DFT results

an isolated pair of neutral Mo and Sn atoms, lowest electronic state found, spin-unrestricted; scalar-relativistic CCSD(T) (remark: less sure, as one determinant describes the pair poorly; unlike r2SCAN's); difference between the numbers of majority- and minority-spin electrons at 1.5 Å 2
pair of neutral C and Sn atoms in vacuum, spin treatment: unrestricted, state: lowest found; scalar-relativistic r2SCAN; difference between the numbers of majority- and minority-spin electrons at 1 Å 0.00; difference between the numbers of majority- and minority-spin electrons at 1.1 Å 0.00; difference between the numbers of majority- and minority-spin electrons at 1.2 Å 0.00; difference between the numbers of majority- and minority-spin electrons at 1.3 Å 0.00; difference between the numbers of majority- and minority-spin electrons at 1.4 Å 0.00; difference between the numbers of majority- and minority-spin electrons at 1.5 Å 0.00
pair of neutral Ti and Br atoms in vacuum, spin treatment: unrestricted, state: lowest found; scalar-relativistic CCSD(T) (remark: unlike r2SCAN's); difference between the numbers of majority- and minority-spin electrons at 1.2 Å 3; difference between the numbers of majority- and minority-spin electrons at 2 Å 1
an isolated pair of neutral As and Os atoms, lowest electronic state found, spin-unrestricted; scalar-relativistic Hartree-Fock (remark: unlike r2SCAN's); difference between the numbers of majority- and minority-spin electrons at 0.35 Å 3; difference between the numbers of majority- and minority-spin electrons at 0.9 Å 3; difference between the numbers of majority- and minority-spin electrons at 1 Å 3; difference between the numbers of majority- and minority-spin electrons at 2 Å 5